Calculated properties

amorphous InGaZnO4 with 6.9 OH per nm², Cl atom (in Cl2Zr; bonded to Zr, and to Ga of the surface) of the adsorbed product of the step O-H* + O-ZrCl3* → (O)2ZrCl2* + HCl (earlier: ZrCl4 binds at O-H and loses Cl as HCl), coverage 0.86 per nm² by HSE06 ΔSCF on r²SCAN+rVV10 geometries (remark: its lab check passed, but had no case like this; one small patch, and a learned potential made the glass; the surface is metastable, as it has a lower form; the product may have lower forms) => core-level Cl 2p3/2 binding energy (from the vacuum level of the adsorbate-free surface, calibrated to one measured line) 203.39 eV
pristine β-Si$_3$N$_4$(0001), Cl atom (bonded to Cl, and to Si of the surface) of intact adsorbed Cl2, adsorbate coverage of 0.67 per nm² by PBEsol ΔSCF on r²SCAN+rVV10 geometries (remark: its lab check passed, but had no case like this; the surface is metastable, as it has a lower form; at best metastable, as a reacted form is lower; less sure, as electrons probably drifted into a level that the hole pulls down) => core-level Cl 2p3/2 binding energy (from the vacuum level of the adsorbate-free surface, calibrated to one measured line) 206.55 eV
adsorbate-free hexagonal La$_2$O$_3$(0001), Cl atom (bonded to Si, and to La of the surface) of intact adsorbed SiMe3Cl, adsorbate coverage of 0.83 per nm² by HSE06 ΔSCF on r²SCAN+rVV10 geometries (remark: its lab check passed, but had no case like this; at best metastable, as a reacted form is lower; a little less sure, as it converged slowly) => core-level Cl 2p3/2 binding energy (from the vacuum level of the adsorbate-free surface, calibrated to one measured line) 204.79 eV
clean Al(111), Cl atom (in Cl3W; bonded to W, and to Al of the surface; one of 3 alike) of the adsorbed product of the step WCl4* → WCl3* + Cl* (earlier: WCl5 dissociates at its bond to Cl), adsorbate coverage of 0.91 per nm² by PBEsol ΔSCF on r²SCAN+rVV10 geometries (remark: its lab check passed, but had no case like this; the product may have lower forms) => core-level Cl 2p3/2 binding energy (from the Fermi level, calibrated to one measured line) 199.03 eV
α-cristobalite SiO2(101) with 4.9 single silanols per nm², Cl atom (bonded to Ga; one of 5 alike) of intact adsorbed Ga2Cl6, coverage 0.61 per nm² by r²SCAN ΔSCF on r²SCAN+rVV10 geometries (remark: its lab check passed, but had no case like this; partly dissociated, with a bond stretched by over 18%) => core-level Cl 2p3/2 binding energy (from the vacuum level of the adsorbate-free surface, calibrated to one measured line) 205.30 eV
clean m-HfO$_2$($\bar{1}$11), Cl atom (bonded to Al) of intact adsorbed AlCl3, adsorbate coverage of 0.76 per nm² by r²SCAN ΔSCF on r²SCAN+rVV10 geometries (remark: its lab check passed, but had no case like this) => core-level Cl 2p3/2 binding energy (from the vacuum level of the adsorbate-free surface, calibrated to one measured line) 204.19 eV
clean Cu(111), Cl atom (bonded to Ge, and to Cu of the surface; one of 2 alike) of intact adsorbed GeCl2, adsorbate coverage of 1.14 per nm² by PBEsol ΔSCF on r²SCAN+rVV10 geometries (remark: its lab check passed, but had no case like this; at best metastable, as a reacted form is lower) => core-level Cl 2p3/2 binding energy (from the Fermi level, calibrated to one measured line) 198.43 eV
hydroxylated (0001) slab of wurtzite ZnO (bridging OH: 5.6 nm⁻²), Cl atom (bonded to Al) of intact adsorbed AlCl3, adsorbate coverage of 0.92 per nm² by PBEsol ΔSCF on r²SCAN+rVV10 geometries (remark: its lab check passed, but had no case like this; the slab has an unscreened polarization field; partly dissociated, with a bond stretched by over 18%; the slab's own field lowers the top's lines by roughly 0.2 eV against the substrate's; at best metastable, as a reacted form is lower; a bond of the surface opens) => core-level Cl 2p3/2 binding energy (from the vacuum level of the adsorbate-free surface, calibrated to one measured line) 201.83 eV
hydroxylated anatase TiO2(001), with 4.7 terminal OH per nm², Cl atom (bonded to Si) of intact adsorbed SiHCl3, coverage 0.78 per nm² by r²SCAN ΔSCF on r²SCAN+rVV10 geometries (remark: its lab check passed, but had no case like this; the real surface's full reconstruction is left out) => core-level Cl 2p3/2 binding energy (from the vacuum level of the adsorbate-free surface, calibrated to one measured line) 205.14 eV
distorted form of the adsorbate-free c-TaN(100) surface, Cl atom (bonded to Mo) of intact adsorbed MoOCl4, adsorbate coverage of 0.65 per nm² by RPBE ΔSCF on r²SCAN+rVV10 geometries (remark: its lab check passed, but had no case like this; the thin slab distorts; the surface is metastable, as it has a lower form; partly dissociated, with a bond stretched by over 18%; the slab is probably too thin, so it may be 0.4 eV off; at best metastable, as a reacted form is lower) => core-level Cl 2p3/2 binding energy (from the Fermi level, calibrated to one measured line) 197.22 eV
clean m-ZrO$_2$($\bar{1}$11), Cl atom (bonded to B, and to Zr of the surface; one of 2 alike) of intact adsorbed BCl3, adsorbate coverage of 0.75 per nm² by r²SCAN ΔSCF on r²SCAN+rVV10 geometries (remark: its lab check passed, but had no case like this) => core-level Cl 2p3/2 binding energy (from the vacuum level of the adsorbate-free surface, calibrated to one measured line) 203.99 eV
Si-terminated bare CoSi$_2$(111) surface (outermost trilayer Si-Co-Si), Cl atom (in Cl5W; bonded to W; Cl-W 2.37 Å) of reacted WCl6 (split into Cl5W (on Co and Si) and Cl (on Si)), adsorbate coverage of 0.91 per nm² by r²SCAN ΔSCF on r²SCAN+rVV10 geometries (remark: its lab check passed, but had no case like this; other products may be lower; a charge-transfer final state, so the main line may lie higher) => core-level Cl 2p3/2 binding energy (from the Fermi level, calibrated to one measured line) 197.27 eV